formula & case & functional & remark & result \\
\hline
β-Si3N4(0001) surface with 6.0 OH groups and 6.0 NH groups per nm² & etch step (*N)2(*NH)Si(OH) + H2O(g) + H2O(g) → (*N)2Si(OH)2···*NH2 + H2O(g) (H2O adding across the Si-N back bond (to *NH), with a second H2O as the proton's relay), computational cell spanning 1.50 nm² in the surface plane & r2SCAN+rVV10 & the surface is metastable, as it has a lower form; charges from the smooth valence density & AIM atomic charge of the reacting Si at the TS geometry 3.13 e; AIM atomic charge of the reacting N at the TS geometry -1.86 e \\
4H-SiC(0001):H (1 H per top Si) & etch step (*C)3Si• + CHF3(g) → (*C)3SiF + CHF2(g) (the dangling bond taking F from CHF3), computational cell spanning 0.98 nm² in the surface plane & r2SCAN+rVV10 & on the hexagonally stacked one of this polytype's two terraces; charges from the smooth valence density & AIM atomic charge of the reacting Si at the TS geometry 2.44 e; AIM atomic charge of the reacting C at the TS geometry 1.55 e; AIM atomic charge of the reacting F at the TS geometry -0.67 e \\
bare (0001) surface of α-quartz SiO2, capped by siloxane (Si–O–Si) bridges & etch step (*O)SiF3 + HF(g) → *OH + SiF4(g) (HF breaking the last Si-O back bond; once the site has reacted with 3 HF), computational cell spanning 1.44 nm² in the surface plane & r2SCAN+rVV10 & charges from the smooth valence density & AIM atomic charge of the reacting Si at the TS geometry 3.29 e; AIM atomic charge of the reacting O at the TS geometry -1.56 e; AIM atomic charge of the reacting F at the TS geometry -0.79 e; AIM atomic charge of the reacting H at the TS geometry 0.70 e \\